DFT results

cubic MgWPt$_{6}$ (Fm$\bar{3}$m) / DFT-r2SCAN / electrons per atom (filled shells, W 5d) 4.8 / band centre from the Fermi level (filled shells, W 5d) -3.90 eV / electrons per atom (filled shells, Pt 5d) 9.0 / band centre from the Fermi level (filled shells, Pt 5d) -3.95 eV
Y2FeCo2 (Immm) / DFT-r2SCAN / electrons per atom (filled shells, Y 4d) 2.2 / band centre from the Fermi level (filled shells, Y 4d) -2.03 eV / electrons per atom (filled shells, Fe 3d) 6.7 / band centre from the Fermi level (filled shells, Fe 3d) -2.55 eV / electrons per atom (filled shells, Co 3d) 7.8 / band centre from the Fermi level (filled shells, Co 3d) -2.12 eV
orthorhombic La$_{3}$Ag$_{2}$Ga$_{3}$ (Cmcm) / DFT-r2SCAN / electrons per atom (filled shells, Ga 4s) 1.2 / band centre from the Fermi level (filled shells, Ga 4s) -6.07 eV / electrons per atom (filled shells, Ga 4p) 2.3 / band centre from the Fermi level (filled shells, Ga 4p) -1.62 eV
monoclinic Cs$_{3}$La$_{2}$AcSe$_{6}$ (C2/m) / r2SCAN+rVV10 / electrons per atom (filled shells, Cs 5p) 6.0 / band centre from the valence band top (filled shells, Cs 5p) -7.75 eV / electrons per atom (filled shells, La 5d) 1.7 / electrons per atom (filled shells, La 4f) 0.2 / band centre from the valence band top (filled shells, La 4f) -0.49 eV / electrons per atom (filled shells, Ac 6d) 1.8
trigonal PbYInCl$_{6}$ (P$\bar{3}$1c) / r2SCAN+rVV10 / electrons per atom (filled shells, In 5p) 0.7 / electrons per atom (filled shells, Cl 3p) 5.4 / band centre from the valence band top (filled shells, Cl 3p) -2.65 eV
rhombohedral GeV(BO$_{3}$)$_{2}$ (R$\bar{3}$) / r2SCAN+U / electrons per atom (filled shells, B 2p) 1.0 / band centre from the valence band top (filled shells, B 2p) -7.67 eV / electrons per atom (filled shells, O 2p) 4.9 / band centre from the valence band top (filled shells, O 2p) -5.99 eV
orthorhombic AgP$_{3}$O$_{9}$ (C222$_{1}$) / DFT-r2SCAN / electrons per atom (filled shells, Ag 4d) 9.1 / band centre from the valence band top (filled shells, Ag 4d) -3.15 eV / electrons per atom (filled shells, P 3p) 1.1 / band centre from the valence band top (filled shells, P 3p) -5.88 eV / electrons per atom (filled shells, O 2p) 5.0 / band centre from the valence band top (filled shells, O 2p) -3.10 eV
C14H12CaN2O10 (P-1) / r2SCAN+rVV10 / electrons per atom (filled shells, C 2p) 2.6 / band centre from the valence band top (filled shells, C 2p) -4.38 eV / electrons per atom (filled shells, O 2p) 4.7 / band centre from the valence band top (filled shells, O 2p) -3.02 eV / electrons per atom (filled shells, N 2p) 1.8 / band centre from the valence band top (filled shells, N 2p) -7.50 eV
LiSr2SiO4F (P21/m) / DFT-r2SCAN / electrons per atom (filled shells, Si 3p) 0.9 / band centre from the valence band top (filled shells, Si 3p) -3.40 eV / electrons per atom (filled shells, O 2p) 5.3 / band centre from the valence band top (filled shells, O 2p) -1.87 eV / electrons per atom (filled shells, F 2p) 5.8 / band centre from the valence band top (filled shells, F 2p) -3.23 eV
tetragonal CoAu$_{4}$Zn$_{5}$ (P4/mmm) / DFT-r2SCAN / electrons per atom (filled shells, Co 3d) 8.0 / band centre from the Fermi level (filled shells, Co 3d) -2.24 eV / electrons per atom (filled shells, Au 5d) 9.8 / band centre from the Fermi level (filled shells, Au 5d) -5.17 eV / electrons per atom (filled shells, Zn 3d) 10 / band centre from the Fermi level (filled shells, Zn 3d) -7.82 eV
ReBrCl6 (C2/c) / r2SCAN+rVV10 / electrons per atom (filled shells, Re 5d) 4.8 / band centre from the valence band top (filled shells, Re 5d) -3.91 eV / electrons per atom (filled shells, Br 4p) 4.9 / band centre from the valence band top (filled shells, Br 4p) -2.30 eV / electrons per atom (filled shells, Cl 3p) 5.2 / band centre from the valence band top (filled shells, Cl 3p) -3.06 eV
orthorhombic Tm(OH)$_{2}$Cl (Pnma) / r2SCAN+rVV10 / electrons per atom (filled shells, Cl 3p) 5.5 / band centre from the valence band top (filled shells, Cl 3p) -1.49 eV